Computed values

The reaction Ru(chd)(CO)3 → Ru(chd)(CO)2* + CO (Ru(chd)(CO)3 = tricarbonyl(1,3-cyclohexadiene)ruthenium) on a-WO<sub>3</sub> with 4.1 OH/nm² (W native oxide model) (slab cell with a surface area of 1.46 nm²) was studied in HSE06-D3(BJ)//r2SCAN+rVV10 (remark: r2SCAN+rVV10 missed its lab check on barriers; a lower path may exist; one patch of a glass that a learned potential made), where its energy barrier with respect to the adsorbed state equals 1.87 eV and its E<sub>TS</sub> relative to the separated reactants equals 0.92 eV.
The reaction Mo(cht)(CO)2* + H2 → MoH(CO)2(cht·H)* on amorphous HfO<sub>2</sub> (6.7 OH·nm⁻²) following chemisorption of Mo(cht)(CO)<sub>3</sub> as Mo(cht)(CO)<sub>2</sub>* + CO (slab cell with a surface area of 1.19 nm²) was studied in r2SCAN+rVV10 (remark: not checked against measurements; a barrierless path may exist; a lower path may exist; one patch of a glass that a learned potential made; the precursor's own reaction is doubtful; the reference surface relaxed to a lower form; the saddle may be that of another motion; the surface rearranged as it relaxed), where its energy barrier with respect to the adsorbed state equals 1.71 eV and its E<sub>TS</sub> relative to the separated reactants equals 1.60 eV.
The reaction Ru(PhEt)(Et-chd) → Ru(PhEt)* + Et-chd (with further changes of bonds; Ru(PhEt)(Et-chd) = (1-ethyl-1,4-cyclohexadiene)(ethylbenzene)ruthenium) on alpha-cristobalite SiO<sub>2</sub>(101) with 4.9 surface Si-H sites/nm² (slab cell with a surface area of 1.63 nm²) was studied in optB88-vdW//r2SCAN+rVV10 (remark: r2SCAN+rVV10 missed its lab check on barriers; a lower path may exist; from a constrained structure, not a true saddle), where its energy barrier with respect to the adsorbed state equals 1.55 eV and its E<sub>TS</sub> relative to the separated reactants equals 0.64 eV.
The reaction [C5H9O2]* + Mo(CO)6 → [C5H9O2]Mo(CO)5* + CO at a full inhibitor layer of pivalic acid (bound by tBuCOOH → C5H9O2* + ½ H2; 3.9 per nm²) on clean (100)-oriented TiN surface (slab cell with a surface area of 1.78 nm²) was studied in optB88-vdW//r2SCAN+rVV10 (remark: not checked against measurements; from a constrained structure, not a true saddle; its electronic state is in doubt; the reference layer relaxed to a lower form), where its energy barrier with respect to the adsorbed state equals 5.69 eV.
The reaction C6H9* + H2 → BuCCH + H* at a full inhibitor layer of 1-hexyne (bound by BuCCH → C6H9* + ½ H2; 6.3 per nm²) on clean Ru(0001) (slab cell with a surface area of 1.57 nm²) was studied in optB88-vdW//r2SCAN+rVV10 (remark: r2SCAN+rVV10 missed its lab check on layers' densities and losses; a higher saddle may lie on the way; a lower path may exist), where its energy barrier with respect to the adsorbed state equals 1.41 eV and its E<sub>TS</sub> relative to the separated reactants equals 1.34 eV.
The reaction Si-H* + Ge2H6 → Si-GeH2(GeH3)* + H2 on H-passivated Si(110) with a single H bonded to every outermost Si atom (slab cell with a surface area of 1.25 nm²) was studied in r2SCAN+rVV10 (remark: this method missed its lab check on barriers; a lower path may exist), where its energy barrier with respect to the adsorbed state equals 2.56 eV and its E<sub>TS</sub> relative to the separated reactants equals 2.32 eV.
Within HSE06-D3(BJ)//r2SCAN+rVV10, the reaction Mo(C6H6)2 → Mo(C6H6)* + C6H6 on amorphous MoO3 with 4.1 OH per nm² (a model of molybdenum's native oxide) (1.46 nm² cell) (remark: r2SCAN+rVV10 missed its lab check on barriers; a higher saddle may lie on the way; a lower path may exist; from a constrained structure, not a true saddle; its electronic state is in doubt; one patch of a glass that a learned potential made; other bonds change too; the path was followed in a higher electronic state) is found to have an energy barrier with respect to the adsorbed state of 1.32 eV.
The reaction C4H7O2* → C3H7* + CO2 at a full inhibitor layer of butanoic acid (bound by nPrCOOH → C4H7O2* + ½ H2; 6.1 per nm²) on clean Cu(111) (slab cell with a surface area of 1.48 nm²) was studied in r2SCAN+rVV10 (remark: this method missed its lab check on layers' densities and losses), where its energy barrier equals 2.80 eV and its reaction energy after desorption of the gaseous product equals 2.18 eV.
The reaction Hf(NMe2)4 → C8H23HfN4* + H* (by C-H scission; Hf(NMe2)4 = tetrakis(dimethylamido)hafnium) at a full inhibitor layer of butanethiol (bound by BuSH → C4H9S* + H*; 4.4 per nm²) on clean NiSi(010) (Pnma setting, b the shortest axis) (slab cell with a surface area of 1.13 nm²) was studied in r2SCAN+rVV10 (remark: not checked against measurements; crowded by its periodic images; the slab has a lower form), where its energy barrier with respect to the adsorbed state equals 2.66 eV.
Within RPBE//r2SCAN+rVV10, the reaction C6H9* + H2O → hexyne + OH* at a full inhibitor layer of 3-hexyne (bound by hexyne → C6H9* + ½ H2; 3.4 per nm²) on clean Co(0001) (slab cell with a surface area of 1.47 nm²) (remark: r2SCAN+rVV10 missed its lab check on layers' densities and losses; a higher saddle may lie on the way) is found to have an energy barrier with respect to the adsorbed state of 1.33 eV and an E<sub>TS</sub> relative to the separated reactants of 1.40 eV.
Within optB88-vdW//r2SCAN+rVV10, the reaction [C7H17NO2Si]H* + Hf(NMe2)4 → [C7H17NO2Si]Hf(NMe2)3* + HNMe2 (Hf(NMe2)4 = tetrakis(dimethylamido)hafnium) at a full inhibitor layer of (3-aminopropyl)triethoxysilane (bound by APTES → SiC7H18NO2* + C2H5O*; 1.3 per nm²) on clean W(110) (slab cell with a surface area of 1.48 nm²) (remark: not checked against measurements; its electronic state is in doubt; the reference layer relaxed to a lower form) is found to have an energy barrier with respect to the adsorbed state of 0.85 eV.
Within r2SCAN+rVV10, the reaction Hf(OiPr)4 → C12H27HfO4* + H* (by C-H scission, with the H going to the surface's N; Hf(OiPr)4 = tetraisopropoxohafnium) on clean c-TaN(100), distorted (slab cell with a surface area of 1.54 nm²) (remark: this method missed its lab check on barriers; a structure isn't fully relaxed; the ideal slab's distortion is peculiar to this cell) is found to have an energy barrier with respect to the adsorbed state of 1.38 eV and an E<sub>TS</sub> relative to the separated reactants of -3.53 eV.
Within optB88-vdW//r2SCAN+rVV10, the reaction Co(C5H5)(CO)* + H2 → CoH(C5H5)(CO)* + H* (with that H on an atom that held the fragment) on amorphous Si3N4 with 4.3 NH2 and 4.3 NH per nm², carrying the product of CoCp(CO)2 → Co(C5H5)(CO)* + CO (slab cell with a surface area of 1.16 nm²) (remark: not checked against measurements; a spin crossing wasn't calculated; from a constrained structure, not a true saddle; its edge-sharing tetrahedra may be unusually reactive; its electronic state is in doubt; one patch of a glass that a learned potential made; the precursor's own reaction is doubtful; the slab has a lower form) is found to have an energy barrier with respect to the adsorbed state of 0.83 eV and an E<sub>TS</sub> relative to the separated reactants of 0.71 eV.
The reaction SiMe2Cl2 → SiMe2Cl* + Cl* (with one of the surface's OH pulled off it and onto the Si in the product's settled form, so that the unit has no bond to the surface; SiMe2Cl2 = dichlorodimethylsilane) on non-crystalline Al<sub>2</sub>O<sub>3</sub> with 7.2 surface OH groups per square nanometer (slab cell with a surface area of 1.11 nm²) was studied in HSE06-D3(BJ)//r2SCAN+rVV10 (remark: r2SCAN+rVV10 missed its lab check on barriers; a lower path may exist; one patch of a glass that a learned potential made; the slab has a lower form), where its energy barrier with respect to the adsorbed state equals 1.19 eV and its E<sub>TS</sub> relative to the separated reactants equals 0.20 eV.
The reaction C5H14NSi* → CH3* + C4H11NSi* at a full inhibitor layer of (dimethylamino)trimethylsilane (bound by SiMe3(NMe2) → SiC5H14N* + H*; 2.7 per nm²) on clean CoSi<sub>2</sub>(111) terminated by a Si-Co-Si trilayer (slab cell with a surface area of 1.10 nm²) was studied in RPBE//r2SCAN+rVV10 (remark: r2SCAN+rVV10 missed its lab check on layers' densities and losses), where its energy barrier equals 2.95 eV.
Within r2SCAN+rVV10, the reaction MoOF3* + H2 → MoHOF2* + HF on wurtzite CoO(0001) with 5.7 bridging OH per nm² (a model of cobalt's native oxide), carrying the product of MoOF4 → MoOF3* + F* (slab cell with a surface area of 1.40 nm²) (remark: not checked against measurements; a lower path may exist; a spin crossing wasn't calculated; the precursor's own reaction is doubtful; the products lie above the transition state; the saddle covers only part of the step) is found to have an energy barrier with respect to the adsorbed state of 0.91 eV and an E<sub>TS</sub> relative to the separated reactants of 0.81 eV.